Computed values

We ran r2SCAN+rVV10 on the Pd₃SrLi₉(112̄) surface (C2/m, monoclinic) and found that its surface energy is 0.68 J/m².
When the Ni₄Si(001) surface (Cmmm, orthorhombic) is calculated with r²SCAN, the surface energy is 2.48 J/m².
When the Ag₃Y₇(101̄2) surface (P6₃mc, hexagonal) is calculated with r²SCAN, the surface energy is 1.03 J/m².
We ran r²SCAN on the Na₂Al₂O₇B₂(0001) surface (P3̄1c, trigonal) (remark: perhaps lowered by a distortion) and found that its surface energy is 1.15 J/m².
We ran r2SCAN+rVV10 on the Hg₂GeSe₄(001) surface (I4̄, tetragonal) and found that its surface energy is 0.38 J/m².
We ran r²SCAN on the (21-31) surface of Ta2V3Os (R-3m) and found that its surface energy is 3.45 J/m².
When the (01-15) surface of MgCdTe2 (R3m) is calculated with r²SCAN (remark: may be polar), the surface energy is 0.45 J/m².
We ran r2SCAN+rVV10 on the (11-20) surface of TiS (P-6m2) and found that its surface energy is 2.05 J/m².
When the VCu₁₆Sr₇Si₈Se₃₂(11̄1) surface (P1, triclinic) is calculated with r²SCAN, the surface energy is 0.22 J/m².
When the Ta₃B₂(110) surface (P4/mbm, tetragonal) is calculated with GGA-PBEsol, the surface energy is 3.69 J/m².
When the ordered Hg₀.₅Zn₀.₅Se(103) surface (I4̄2d, tetragonal) is calculated with r²SCAN, the surface energy is 0.39 J/m².
When the Ga₄Co₂Mn(011̄5) surface (R3̄m, rhombohedral) is calculated with r²SCAN, the surface energy is 1.42 J/m².
We ran r²SCAN on the ZnBiO₃(101̄4) surface (R3, rhombohedral) and found that its surface energy is 0.59 J/m².
When the (010) surface of Li4MgHg (P21/m) is calculated with r²SCAN, the surface energy is 0.67 J/m².
We ran r²SCAN on the (210) surface of double perovskite Ba2MnMoO6 (Fm-3m) and found that its surface energy is 0.98 J/m².
We ran r²SCAN on the (10-12) surface of Ba2Ge5Si3O18 (P-6) and found that its surface energy is 1.18 J/m².
We ran r²SCAN on the GaNi₂O₄(210) surface (Fd3̄m, cubic) and found that its surface energy is 1.62 J/m².
When the (01-1) surface of Cu2InAlSe3S (P1) is calculated with r²SCAN, the surface energy is 0.45 J/m².
When the InMg₂CuSe₄(111̄) surface (Cm, monoclinic) is calculated with r²SCAN, the surface energy is 0.43 J/m².
When the α-barium diphosphate(111) surface is calculated with r2SCAN+rVV10, the surface energy is 0.76 J/m².
We ran r²SCAN on the OsTcHf₂(110) surface (Fm3̄m, cubic) and found that its surface energy is 2.73 J/m².
We ran r²SCAN on the Hf₄C₃(241̄) surface (C2/c, monoclinic) and found that its surface energy is 2.06 J/m².
When the SrLi₂I₄(100) surface (C2/m, monoclinic) is calculated with r2SCAN+rVV10, the surface energy is 0.15 J/m².
When the Tl₂KBSe₃(100) surface (P2₁/m, monoclinic) is calculated with r2SCAN+rVV10, the surface energy is 0.26 J/m².